formula & case & method & remark & result \\
\hline
rearranged model of amorphous SiO$_2$ with OH termination in which chlorine replaces 0.7 OH groups per square nanometer & reaction OH(surface) + HCl(g) → Cl(surface) + H2O(g), surface unit cell of 1.45 nm² & RPBE//r2SCAN+rVV10 & not checked against measurements; one patch of a glass that a learned potential made & cumulative average reaction energy up to this coverage, starting from zero 0.14 eV \\
Si0.5Ge0.5(100)-(2×1), with one H on each dimer atom, after adsorbing 19.6 O per nm² & reaction H2O(g) → O(surface) + H2(g), 1.23 nm² cell & HSE06//r2SCAN+rVV10 & r2SCAN+rVV10 missed its lab check on metals; a rebuilt layer, which a real surface needn't reach; one random arrangement of the alloy & cumulative average reaction energy up to this coverage, starting from zero -0.96 eV \\
rearranged bare (010) surface of β-Ga$_2$O$_3$ after fluorine replaces 2.9 oxygen atoms per square nanometer in a ratio of 2 F to one O & reaction O(surface) + F2(g) → 2 F(surface) + 1/2 O2(g), surface unit cell of 1.37 nm² & rev-vdW-DF2//r2SCAN+rVV10 & not checked against measurements; a rebuilt layer, which a real surface needn't reach & cumulative average reaction energy up to this coverage, starting from zero -4.87 eV \\
GaN(0001) with 75% of the surface Ga atoms terminated by OH and 25% by H$_2$O, after replacement of 1.0 OH/nm² with Cl & reaction OH(surface) + HCl(g) → Cl(surface) + H2O(g), surface unit cell of 1.05 nm² & rev-vdW-DF2//r2SCAN+rVV10 & not checked against measurements; the polar slab has an unscreened field; the starting surface has a lower form & cumulative average reaction energy up to this coverage, starting from zero -0.61 eV \\
amorphous HfO$_2$ with 6.7 Br per nm² put in place of OH, relative to a starting surface with 6.7 OH per nm² & reaction OH(surface) + HBr(g) → Br(surface) + H2O(g), surface unit cell of 1.20 nm² & RPBE//r2SCAN+rVV10 & not checked against measurements; a rebuilt layer, which a real surface needn't reach; one patch of a glass that a learned potential made & cumulative average reaction energy up to this coverage, starting from zero -0.07 eV; incremental reaction energy, averaged from 5.0 per nm² up to this coverage 0.31 eV \\
Cu(110) surface carrying 2.8 adsorbed bromine atoms per nm², with no termination before adsorption & reaction HBr(g) → Br(surface) + 1/2 H2(g), surface unit cell of 0.72 nm² & RPBE//r2SCAN+rVV10 & r2SCAN+rVV10 missed its lab check & cumulative average reaction energy up to this coverage, starting from zero -1.15 eV \\
initially bare Ru(0001), after adsorbing 7.9 O per nm² & reaction 1/2 O2(g) → O(surface), 0.76 nm² cell & RPBE//r2SCAN+rVV10 & r2SCAN+rVV10 missed its lab check & cumulative average reaction energy up to this coverage, starting from zero -2.28 eV; incremental reaction energy, averaged from 5.3 per nm² up to this coverage -1.94 eV \\
initially bare amorphous InGaZnO$_4$ surface after substitution of 2 Br for each of 6.0 O atoms per nm² & reaction O(surface) + Br2(g) → 2 Br(surface) + 1/2 O2(g), surface unit cell of 1.16 nm² & rev-vdW-DF2//r2SCAN+rVV10 & not checked against measurements; a rebuilt layer, which a real surface needn't reach; one patch of a glass that a learned potential made & cumulative average reaction energy up to this coverage, starting from zero -0.60 eV \\
Pt(111) surface carrying 3.7 adsorbed hydrogen atoms per nm², with no termination before adsorption & reaction H(g) → H(surface), surface unit cell of 0.80 nm² & r2SCAN+rVV10 & this method missed its lab check; r2SCAN+rVV10's magnetism here may be an artefact & cumulative average reaction energy up to this coverage, starting from zero -2.90 eV \\
Ir(111) surface carrying 15.7 adsorbed hydrogen atoms per nm², with no termination before adsorption & reaction 1/2 H2(g) → H(surface), surface unit cell of 0.76 nm² & rev-vdW-DF2//r2SCAN+rVV10 & r2SCAN+rVV10 missed its lab check & cumulative average reaction energy up to this coverage, starting from zero -0.34 eV; incremental reaction energy, averaged from 11.8 per nm² up to this coverage -0.15 eV \\
Mo(110) surface carrying 4.8 adsorbed fluorine atoms per nm², with no termination before adsorption & reaction HF(g) → F(surface) + 1/2 H2(g), surface unit cell of 0.84 nm² & rev-vdW-DF2//r2SCAN+rVV10 & r2SCAN+rVV10 missed its lab check & cumulative average reaction energy up to this coverage, starting from zero -1.36 eV \\
initially bare (110) surface of rutile SnO$_2$ after exchanging 2.3 oxygen atoms per square nanometer for 2 chlorine atoms apiece & reaction O(surface) + 2 HCl(g) → 2 Cl(surface) + H2O(g), surface unit cell of 1.29 nm² & rev-vdW-DF2//r2SCAN+rVV10 & not checked against measurements; sensitive to the slab's thickness & cumulative average reaction energy up to this coverage, starting from zero -1.96 eV; incremental reaction energy, averaged from 1.6 per nm² up to this coverage -1.86 eV \\
originally adsorbate-free Si(100) with buckled dimer rows in p(2×2) order, with 10.2 F nm⁻² added by adsorption & reaction 1/2 F2(g) → F(surface), surface unit cell of 1.18 nm² & HSE06//r2SCAN+rVV10 & r2SCAN+rVV10 missed its lab check on metals; a rebuilt layer, which a real surface needn't reach & cumulative average reaction energy up to this coverage, starting from zero -4.54 eV; incremental reaction energy, averaged from 8.5 per nm² up to this coverage -4.06 eV \\
Al(111) surface carrying 4.8 adsorbed iodine atoms per nm², with no termination before adsorption & reaction I(g) → I(surface), surface unit cell of 0.83 nm² & r2SCAN+rVV10 & this method missed its lab check & cumulative average reaction energy up to this coverage, starting from zero -2.51 eV \\
β-Si$_3$N$_4$(0001) terminated with 6.0 NH$_2$ and 6.0 NH per nm², at an adsorbed HCl coverage of 2.7 per nm² & reaction HCl(g) → HCl(surface, split or whole), surface unit cell of 1.50 nm² & rev-vdW-DF2//r2SCAN+rVV10 & not checked against measurements & cumulative average reaction energy up to this coverage, starting from zero -1.13 eV; incremental reaction energy, averaged from 1.3 per nm² up to this coverage -1.21 eV \\
F-adsorbed NiSi(010) (14.2 atoms/nm² on the bare surface, Pnma setting with b shortest) & reaction HF(g) → F(surface) + 1/2 H2(g), surface unit cell of 1.13 nm² & r2SCAN+rVV10 & not checked against measurements; a rebuilt layer, which a real surface needn't reach; the starting surface has a lower form & cumulative average reaction energy up to this coverage, starting from zero -1.43 eV \\